We ran hybrid DFT (HSE06) on Al15VW8O48 (P312) and found that its density is 6.68 g/cm³ and its energy above competing phases is 73 meV/atom.
We ran hybrid DFT (HSE06) on orthorhombic PrAsTe (Pnma, No. 62) (remark: 4f levels left out) and found that its calculated least direct gap is 0.48 eV and its calculated band gap with spin-orbit coupling is 0.40 eV.